DFT results

Crystal  Symmetry  Method  Density of states within about 0.2 eV of the Fermi energy [states/eV per atom]  Hill-averaged shear modulus GH [GPa]  VRH Young's modulus [GPa]  Elastic stiffness constant C11 [GPa]  Elastic stiffness constant C12 [GPa]  Elastic stiffness constant C13 [GPa]
tetragonal PtAuSrSi2  I-4m2  HSE06  0.363  47.19  123.0  175.2  54.23  77.13